Calculations on LaNi4Cd (F-43m) with DFT (r2SCAN) yield a modulus of rigidity of 49 GPa and a Young's modulus E of 129 GPa.
Calculations on MnRhSb (F-43m) with DFT (r2SCAN) yield a modulus of rigidity of 37 GPa and a Young's modulus E of 101 GPa.
Calculations on Hf3GeSi5 (Cmcm, orthorhombic) with DFT (r2SCAN) yield a modulus of rigidity of 98 GPa and a Young's modulus E of 236 GPa.
Calculations on Al4Ge3O12 (P21212, orthorhombic) with DFT (r2SCAN) yield a modulus of rigidity of 112 GPa and a Young's modulus E of 277 GPa.